Computed values

CaYMgAg (P4mm); r²SCAN; width of hyperbolic range: 0.00 eV; mean interband ε2 from 800 to 2500 nm: 33
BaAgZn (P63/mmc); r²SCAN; width of hyperbolic range: 0.00 eV; mean interband ε2 from 800 to 2500 nm: 29
ordered Mg0.8Zn0.2Ga (P4/mmm); r²SCAN; width of hyperbolic range: 0.00 eV; mean interband ε2 from 800 to 2500 nm: 37
CoLa3Mg (C2/m); r²SCAN; width of hyperbolic range: 0.00 eV; mean interband ε2 from 800 to 2500 nm: 46